First-principles data

Compound, Symmetry, Theory, Remark, "E_mix (ref. WS2 and WTe2, both P63/mmc) [meV per atom]"
W4Te5S3, Cm, HSE06, doubtful: it includes the strain energy of another functional's geometry, 32.61
ordered WTe0.75S1.25, "Cm, #8", LDA, doubtful: it includes the strain energy of another functional's geometry, 21.39